{"compound": "three-reactant thermal ALD of ruthenium on the Ru(0001) facet, with a [RuCl₂(CO)₃]2 dose, then an O₂ dose, then a CH₃OH dose", "system": "doses: 10 Pa for 2 s then 100 Pa for 10 s then 100 Pa for 10 s, with 5 s purges", "method": "a mean-field microkinetic model on r2SCAN+rVV10//rev-vdW-DF2 (worse than guessing on published processes)", "remark": "this model missed its lab check; the model has no sink for the precursor's carbon, so any that stays limits growth; no growth of Ru, with solid RuO2 favoured; that may be false, as this functional puts deposition too far uphill; the outcome rests on a by-product's vapour pressure, which is very unsure", "net Ru atom uptake per ALD cycle at 400 °C [atoms/nm²]": 0.00}